- H/Si(111) with one H atop every surface Si atom, recoil ejection of H from the surface, θ = 25° from the outward normal, φ random over open azimuths, highest atom H bound to the surface by 1 H-Si bond, 1.15 nm² cell, T = 0 K: RPBE on r2SCAN geometries (remark: the same calculation in r2SCAN missed its lab check on differences between elements' cohesive energies) unrelaxed removal energy of neutral H (all atoms fixed) 3.36 eV